Computed values

cubic Cs3AlF6 (cesium hexafluoroaluminate) [Fm-3m, No. 225] by r2SCAN, on the structure from PBE0, of the electrons alone -> refractive index in r2SCAN 1.478, birefringence in r2SCAN 0.000